{"compound": "Ca3Sn", "space_group": "#176", "system": "(10-11) face, 12.4-Å-thick slab", "method": "HSEsol", "calculated bandgap energy [eV]": 0.00}
{"compound": "InTeS2", "space_group": "R-3m", "system": "(10-10) surface, 10.9 Å film", "method": "r2SCAN+D3(BJ)", "vacuum work function [eV]": 5.32}
{"compound": "Hf2CoAl8", "space_group": "#123", "system": "neutral aluminum vacancy defect (v_Al) (site 3 of 3), 33-atom supercell", "method": "optB86b-vdW", "N(E) within ~0.4 eV of E_F [states/eV per atom]": 0.374}
{"compound": "InGa2Al3P6", "space_group": "#156", "system": "neutral gallium on the phosphorus site (Ga_P) (next to 4 Ga), 48-atom supercell", "method": "DFT-r2SCAN", "remark": "doubtful", "total spin moment per cell [μB]": 0.184, "largest on-site spin moment [μB]": 0.023}
{"compound": "Cs2PbBr4", "space_group": "C2/m", "method": "PET-OMAD-S (machine-learned potential)", "remark": "without LO-TO splitting", "highest-frequency Γ mode without LO–TO splitting [1/cm]": 123}
{"compound": "NbCrN", "space_group": "P4/nmm", "method": "LAK", "N(E) within ~0.4 eV of E_F [states/eV per atom]": 0.365}
{"compound": "Ca3Zn", "space_group": "#62", "system": "(010) face, 9.9-Å-thick slab", "method": "vdW-DF-cx", "N(E) within ~0.2 eV of E_F [states/eV per atom]": 0.999}
{"compound": "LiBaOH", "space_group": "#129", "system": "zinc at the lithium position (Zn_Li), substitution level 1/8", "method": "AK13", "total spin moment per cell [μB]": 1, "largest on-site spin moment [μB]": 0.274}
{"compound": "α-GaBr2", "system": "(001) face, 15.0-Å-thick slab", "method": "DFT-r2SCAN", "mean nearest-neighbour distance [angstrom]": 2.454, "extent of the slab's atomic coordinates along the surface normal [angstrom]": 14.17, "shortest nearest-neighbor distance [angstrom]": 2.335}
{"compound": "IrAl3", "space_group": "P63/mmc", "system": "(0001) surface, 7.7 Å film", "method": "DFT-r2SCAN", "E_surf [J m⁻²]": 1.54}
{"compound": "Hf6ZrN7", "space_group": "#12", "system": "neutral hydrogen at an interstitial site (H_i), 42-atom supercell, referenced to the pure elements", "method": "r2SCAN+SOC", "remark": "doubtful: it includes the strain energy of another functional's geometry", "energy of formation [eV]": 1.27}
{"compound": "Pd2Te", "space_group": "I4/mmm", "system": "(001) surface, 12.3 Å film", "method": "rev-vdW-DF2", "N(E) within ~0.2 eV of E_F [states/eV per atom]": 0.544}